Calculated properties

Task: estimate the LDA result for an α-In2Se3-type monolayer of Ga2S3 (at -4% biaxial strain, uniform polarization reversal at fixed lattice) (remark: not checked against measurements).
Answer: switching barrier 56.76 meV per 5-atom cell

Q: What does r²SCAN give for an α-In2Se3-type monolayer of In2S3 (uniform polarization reversal at fixed lattice) (remark: not checked against measurements)?
A: The switching barrier is 40.50 meV per 5-atom cell.

Task: estimate the r2SCAN+rVV10 result for monolayer α-In₂Se₃ (ε_xx = ε_yy = +4%, uniform P → −P switching in a fixed cell) (remark: not checked against measurements).
Answer: switching barrier 102.89 meV per 5-atom cell